[r2SCAN] Ti4Au4C3 [R-3m, rhombohedral]: modulus of elasticity in shear = 70 GPa, E = 186 GPa
[r2SCAN] NbVB3 [Cmcm]: modulus of elasticity in shear = 232 GPa, E = 550 GPa
[r2SCAN] LaPt4Hg [P63mc]: modulus of elasticity in shear = 34 GPa, E = 94 GPa
[r2SCAN] Ag2HfO3 [P63/mcm, hexagonal]: modulus of elasticity in shear = 24 GPa, E = 66 GPa
[r²SCAN+rVV10] TiVO4 [P21/m]: modulus of elasticity in shear = 63 GPa, E = 170 GPa
[r2SCAN] BiAsO4 [C2/c, monoclinic]: modulus of elasticity in shear = 78 GPa, E = 199 GPa
[r²SCAN+rVV10] cadmium thiogallate (CdGa2S4): modulus of elasticity in shear = 23 GPa, E = 60 GPa
[r2SCAN] Sc3Bi2Se [Fddd, orthorhombic]: modulus of elasticity in shear = 41 GPa, E = 103 GPa
[r2SCAN] Ta3Ru [Immm]: modulus of elasticity in shear = 95 GPa, E = 251 GPa
[r²SCAN+rVV10] CsAgHfSe2S [Pnma, orthorhombic]: modulus of elasticity in shear = 22 GPa, E = 56 GPa
[r2SCAN] Hf4Au3AlN2 [P-3m1, trigonal]: modulus of elasticity in shear = 71 GPa, E = 186 GPa
[r²SCAN+rVV10] Ca2Ir [Fm-3m, cubic]: modulus of elasticity in shear = 22 GPa, E = 57 GPa
[r2SCAN] Sc2FeCo5Si2 [P4/mbm]: modulus of elasticity in shear = 93 GPa, E = 234 GPa
[r²SCAN+rVV10] Cu3PS4 [I-42m, tetragonal]: modulus of elasticity in shear = 37 GPa, E = 99 GPa
[r²SCAN+rVV10] Ag [P-31m, trigonal]: modulus of elasticity in shear = 23 GPa, E = 65 GPa; vs measured: Ag (Fm-3m): shear modulus 29 GPa (polycrystal, cast block, average over directions, torsion); Ag (fcc, Fm-3m): Young's modulus 81 GPa (293 K)
[r2SCAN] LiMgPtAl [F-43m, cubic]: modulus of elasticity in shear = 54 GPa, E = 137 GPa
[r2SCAN] Ba4In3TcO12 [Im-3m, cubic]: modulus of elasticity in shear = 70 GPa, E = 178 GPa
[r2SCAN] Zr3Si2 [P4/mbm, tetragonal]: modulus of elasticity in shear = 95 GPa, E = 231 GPa
[r²SCAN+rVV10] In4Al4SbAs7 [P2, monoclinic]: modulus of elasticity in shear = 35 GPa, E = 88 GPa
[r2SCAN] CeBC [Cmcm]: modulus of elasticity in shear = 90 GPa, E = 221 GPa
[r2SCAN] LiPr2TaO6 [P21/c]: modulus of elasticity in shear = 59 GPa, E = 151 GPa
[r2SCAN] Zr3TiC2N2 [R-3m, rhombohedral]: modulus of elasticity in shear = 178 GPa, E = 431 GPa
[r2SCAN] Ti2ON [P-62m, hexagonal]: modulus of elasticity in shear = 113 GPa, E = 291 GPa
[r²SCAN+rVV10] BaCO3 [R3m, rhombohedral]: modulus of elasticity in shear = 23 GPa, E = 60 GPa
[r2SCAN] BaP10 [Cmc21, orthorhombic]: modulus of elasticity in shear = 21 GPa, E = 51 GPa
[r2SCAN] CsY4Th3As6Te2 [R-3m, rhombohedral]: modulus of elasticity in shear = 39 GPa, E = 97 GPa
[r2SCAN] LaPd4AuSi [P4/mmm, tetragonal]: modulus of elasticity in shear = 25 GPa, E = 71 GPa
[r²SCAN+U] RuO4 [C2/c, monoclinic]: modulus of elasticity in shear = 7 GPa, E = 17 GPa
[r2SCAN] L10 PtZn [P4/mmm, tetragonal]: modulus of elasticity in shear = 72 GPa, E = 192 GPa
[r2SCAN] Cu16InB15S32 [P-4, tetragonal]: modulus of elasticity in shear = 63 GPa, E = 160 GPa
[r2SCAN] La2Zr3N6 [C2/m, monoclinic]: modulus of elasticity in shear = 91 GPa, E = 230 GPa
[r2SCAN] Rh4Zr3Te4 [I-42m, tetragonal]: modulus of elasticity in shear = 48 GPa, E = 127 GPa